DFT results

A Zr-on-Hf substitution neighboring an O vacancy in polar orthorhombic HfO$_{2}$ (space group No. 29) (charge -1, spin 1/2, on the O site with 4 Hf at a mean 2.18 Å, about C1 symmetry, nucleus: Hf with 6 O at 2.05 to 2.22 Å, 3.22 Å from the atom with the most spin) was studied in PBEsol on HSE06 geometries (remark: hardly checked against measurements for such a metal; the electron may be partly the host's own; the orbital term is left out, and may be large; the isotropic part lacks core polarization), where its A$_{iso}$(¹⁷⁷Hf) equals 11.1 MHz and its ¹⁷⁷Hf anisotropic hyperfine parameter b (A∥ = a + 2b) equals 4.79 MHz.